Calculated properties

According to r2SCAN meta-GGA, LiMoO3 (No. 44) has a volume of 10 Å³ per atom.